DFT results

| Compound | Symmetry | Theory | Result |
|---|---|---|---|
| PdSrC4 | No. 191 | r²SCAN | K_0 96 GPa |
| SnCaTe2 | No. 123 | r²SCAN+rVV10 | average volume per atom 32.1 Å³ per atom |